Simulation summary

an isolated Au adatom on strained Cu(100) (in-plane εxx = εyy = −3%) was studied in RPBE (remark: the same calculation in r2SCAN+rVV10 missed its lab check on metal adatoms), where its adatom adsorption energy, E_ads = E(slab+atom) − E(slab) − E(atom) equals -2.697 eV.
a single Ag adatom on the bare wurtzite ZnO(10-10) surface was studied in HSE06+D3(BJ)//r2SCAN+rVV10 (remark: the same calculation in r2SCAN+rVV10 missed its lab check on metal adatoms), where its adatom adsorption energy, E_ads = E(slab+atom) − E(slab) − E(atom) equals -1.129 eV.
a single Hf adatom on Pd(100) was studied in r2SCAN+rVV10 (remark: this method missed its lab check on metal adatoms; the slab's magnetism may be an artefact), where its adatom adsorption energy, E_ads = E(slab+atom) − E(slab) − E(atom) equals -8.580 eV.
a single Ag adatom on monolayer MoSe2 was studied in DFT-PBEsol (remark: the same calculation in r2SCAN+rVV10 missed its lab check on metal adatoms), where its adatom adsorption energy, E_ads = E(slab+atom) − E(slab) − E(atom) equals -0.819 eV.
Within r2SCAN+rVV10, an Ir monomer on bare ZrN(100) (remark: this method missed its lab check on metal adatoms; the program warned about an electronic state) is found to have an adatom adsorption energy, E_ads = E(slab+atom) − E(slab) − E(atom) of -5.708 eV.
Within RPBE, a sodium adatom on silver (111) (remark: the same calculation in r2SCAN+rVV10 missed its lab check on metal adatoms) is found to have an adatom adsorption energy, E_ads = E(slab+atom) − E(slab) − E(atom) of -1.509 eV.
a zirconium adatom on rhodium (111) was studied in RPBE (remark: the same calculation in r2SCAN+rVV10 missed its lab check on metal adatoms), where its adatom adsorption energy, E_ads = E(slab+atom) − E(slab) − E(atom) equals -6.918 eV.
Within RPBE, a single Mo adatom on Al(111) with Ga in a quarter of its top layer (remark: the same calculation in r2SCAN+rVV10 missed its lab check on metal adatoms; the adatom is only metastable, as it can enter the surface; the adatom is metastable, as it's lower once it enters or rearranges the surface; functionals disagree on its spin; the added element's arrangement is assumed) is found to have an adatom adsorption energy, E_ads = E(slab+atom) − E(slab) − E(atom) of -2.979 eV.
Within r2SCAN+rVV10, an isolated Ir atom adsorbed on bare α-SiO2(0001) terminated by Si–O–Si siloxane bridges (remark: this method missed its lab check on metal adatoms) is found to have an adatom adsorption energy, E_ads = E(slab+atom) − E(slab) − E(atom) of -0.986 eV.
Co/W(2 ML)/Mo(110) (single adatom, pseudomorphic film) was studied in r2SCAN+rVV10 (remark: this method missed its lab check on metal adatoms; functionals disagree on its spin; the added element's arrangement is assumed), where its adatom adsorption energy, E_ads = E(slab+atom) − E(slab) − E(atom) equals -4.505 eV.
a single W adatom on one layer of pseudomorphic Ru on W(110) was studied in DFT-PBEsol (remark: the same calculation in r2SCAN+rVV10 missed its lab check on metal adatoms; the adatom is metastable, as it's lower once it enters or rearranges the surface; the clean slab's structure differs between functionals; the added element's arrangement is assumed), where its adatom adsorption energy, E_ads = E(slab+atom) − E(slab) − E(atom) equals -7.727 eV.
Within RPBE, a hafnium adatom on ruthenium (10-10) (remark: the same calculation in r2SCAN+rVV10 missed its lab check on metal adatoms; the program warned about an electronic state; the slab's magnetism may be an artefact) is found to have an adatom adsorption energy, E_ads = E(slab+atom) − E(slab) − E(atom) of -6.812 eV.
Within RPBE, a single Mn adatom on bare CoSi2(111), ending in a Si-Co-Si trilayer (remark: the same calculation in r2SCAN+rVV10 missed its lab check on metal adatoms) is found to have an adatom adsorption energy, E_ads = E(slab+atom) − E(slab) − E(atom) of -3.929 eV.
a single Co adatom on Ni(100) was studied in r2SCAN+rVV10 (remark: this method missed its lab check on metal adatoms), where its adatom adsorption energy, E_ads = E(slab+atom) − E(slab) − E(atom) equals -4.241 eV.
a lone Pd adatom on bare anatase TiO2(101) was studied in DFT-PBEsol (remark: the same calculation in r2SCAN+rVV10 missed its lab check on metal adatoms), where its adatom adsorption energy, E_ads = E(slab+atom) − E(slab) − E(atom) equals -2.261 eV.
Mg_1 on monolayer WSe2 was studied in DFT-PBEsol (remark: the same calculation in r2SCAN+rVV10 missed its lab check on metal adatoms), where its adatom adsorption energy, E_ads = E(slab+atom) − E(slab) − E(atom) equals -0.302 eV.